Calculated properties

the second transition state in the aqueous oxidation of the Si-Sn bond of SiH2(OH)-SnH3 (a cluster model of SiGeSn) by H2O2, 3 further explicit waters, etchant at 1 mol/L, multistep oxidation; at this point: 2 H transfers; B3LYP-D4/C-PCM; Si-Sn distance (bond to the leaving group) 2.629 Å; magnitude of the imaginary frequency 460 cm-1
ordered GeSe0.75S0.25 (space group P-1), cobalt incorporated on the germanium sublattice, an ordered alloy, on the 2i site with 1 S + 2 Se neighbours at a mean 2.53 Å; r2SCAN+rVV10; distance from the Co atom to its nearest neighbour, S (charge 0) 2.29 Å; displacement of the Co atom from the lattice site (charge 0) 0.72 Å; distance from the Co atom to its nearest neighbour, S (charge -1) 2.44 Å; displacement of the Co atom from the lattice site (charge -1) 0.85 Å
Si–O bond cleavage in the low-k organosilicate cluster model Si(CH3)2(OH)–OSi(OH)3 by two HF molecules in aqueous solution, 3 further explicit waters, etchant at 1 mol/L, its parts already together, associative path; r2SCAN-D4/SMD//B3LYP-D4 (remark: this method missed its lab check; the change with temperature is unreliable); log10 of the Eyring rate per bond in s⁻¹ (80 °C, 1 mol/L of preassociated etchant) 1.9
ZrB2 (zirconium diboride) (space group P6/mmm), migration of the chlorine interstitial, at the highest saddle for diffusion in three dimensions, Cl next to 2 B; r²SCAN; vibrational energy ħω of Cl in the fixed host (lower of two modes across the path) 66 meV; vibrational energy ħω of Cl in the fixed host (higher of two modes across the path) 70 meV
amorphous 4:1:1 indium-gallium-zinc oxide, O atom (bonded to 2 In and 1 Ga; 2.61 Å from the defect) at an O vacancy with one H 2.5 Å away (charge -1; as H on metal; the missing O was bonded to 4 In; the metals nearest to the vacant site are In at 1.9 Å, In at 2.0 Å, In at 2.0 Å, In at 2.4 Å and In at 3.7 Å); r²SCAN (remark: such values missed their lab check; a learned potential made the glass; the structure isn't a minimum in HSE06; it may ionize in a larger cell; metals trap two of the electrons, and in HSE06 such forms are almost never as stable as charge +1; includes a lasting rearrangement of the glass); quadrupole coupling C_Q of ¹⁷O 5.10 MHz; field-gradient asymmetry η 0.26
α-cristobalite SiO2(101) surface with 4.9 single silanol groups/nm², reaction Zr-O-H* + Ti(OMe)4 → Zr-O-Ti(OMe)3* + MeOH (next cycle's ligand exchange; following O-H* + ZrCl4 → O-ZrCl3* + HCl and then O-ZrCl3* + H2O → O-ZrCl2(OH)* + HCl and then O-ZrCl2(OH)* + H2O → O-ZrCl(OH)2* + HCl and then O-ZrCl(OH)2* + H2O → O-Zr(OH)3* + HCl; the grafted Zr is bonded to one O and one OH of the surface), 1.63 nm² cell; HSE06-D3(BJ)//r2SCAN+rVV10; lowest unoccupied level of the slab (after the step, with any gaseous product gone, relative to vacuum) -1.84 eV
hexagonal lanthanum oxide, hafnium–zirconium defect pair (Hf_La–Zr_La), in its lowest form at each charge; HSE06 (remark: the supercell may bias an open shell's anisotropy; not checked against measurements); slope of the formation energy with tensile biaxial strain in the (001) plane (charge -1, Fermi level at the valence band top) 155 meV/%; slope of the formation energy with tensile strain under uniaxial stress along [100] (charge -1, Fermi level at the valence band top, minimum over orientations) -69 meV/%; slope of the formation energy with tensile strain under uniaxial stress along [100] (charge -1, Fermi level at the valence band top, maximum over orientations) 74 meV/%
Al3 Cu2 (space group P-3m1); r²SCAN (remark: not checked against measurements); bulk ballistic conductance per area at 300 K (along [10-10]) 0.558 ×10¹⁵ S/m²